V$_{2}$Mo$_{2}$O$_{11}$ (No. 5)
functional: r²SCAN+U
D$_{calc}$: 3.87 g/cc
E$_{hull}$ (compound itself excluded from the hull): 24 meV/atom

Ba2CuBi (Fm-3m)
functional: r²SCAN+rVV10
shear elastic modulus: 16 GPa
modulus of elasticity: 40 GPa